{"compound": "RuIr", "space_group": "No. 123", "method": "AM05", "D(E) averaged from about 0.2 eV below to about 0.2 eV above E_F [states/eV per atom]": 0.925, "⟨v_F⟩ [10⁵ m/s]": 6.699}
{"compound": "TaReS4", "space_group": "No. 187", "system": "at the lattice parameters of TaReSe4", "method": "PW91", "D(E) averaged from about 0.2 eV below to about 0.2 eV above E_F [states/eV per atom]": 0.652}
{"compound": "GeSb2Se4", "space_group": "No. 166", "method": "r2SCAN+rVV10", "remark": "doubtful", "D(E) averaged from about 0.2 eV below to about 0.2 eV above E_F [states/eV per atom]": 0.328}
{"compound": "NbW4", "space_group": "No. 166", "method": "DFT (PBE)", "D(E) averaged from about 0.2 eV below to about 0.2 eV above E_F [states/eV per atom]": 0.406}
{"compound": "rhombohedral antimony", "space_group": "No. 166", "system": "uniaxial strain ∥ [11-20]: +0.5%", "method": "DFT (PBE)", "remark": "doubtful", "D(E) averaged from about 0.2 eV below to about 0.2 eV above E_F [states/eV per atom]": 0.059}
{"compound": "NbWSe4", "space_group": "No. 187", "system": "uniaxial strain ∥ [1-100]: -3%", "method": "r2SCAN+rVV10", "D(E) averaged from about 0.2 eV below to about 0.2 eV above E_F [states/eV per atom]": 0.437, "total energy per atom referenced to zero strain [meV atom⁻¹]": 9.885, "longitudinal stress in uniaxial tension (+) or compression (−) [GPa]": -4.920}
{"compound": "TaNb3As2P2", "space_group": "Cm", "method": "DFT (PBE)", "D(E) averaged from about 0.2 eV below to about 0.2 eV above E_F [states/eV per atom]": 0.166}
{"compound": "Cu3Mg2CdSb4", "space_group": "No. 111", "system": "at p = 6 GPa", "method": "DFT (PBE)", "D(E) averaged from about 0.2 eV below to about 0.2 eV above E_F [states/eV per atom]": 0.341}
{"compound": "Hf2Nb3N5", "space_group": "No. 166", "method": "LAK", "D(E) averaged from about 0.2 eV below to about 0.2 eV above E_F [states/eV per atom]": 0.385}
{"compound": "TiNbCo4Al2", "space_group": "Pmm2", "method": "PW91", "D(E) averaged from about 0.2 eV below to about 0.2 eV above E_F [states/eV per atom]": 0.922}
{"compound": "Hf2TiMoN4", "space_group": "No. 99", "system": "at p = 9 GPa", "method": "DFT (PBE)", "D(E) averaged from about 0.2 eV below to about 0.2 eV above E_F [states/eV per atom]": 0.470}
{"compound": "titanium monosilicide (TiSi)", "space_group": "No. 65", "system": "biaxially strained by +1.5% in the (001) plane", "method": "DFT (r2SCAN)", "D(E) averaged from about 0.2 eV below to about 0.2 eV above E_F [states/eV per atom]": 0.528, "total energy per atom referenced to zero strain [meV atom⁻¹]": 4.522, "average of the two in-plane principal stresses (tension taken as positive) [GPa]": 3.319}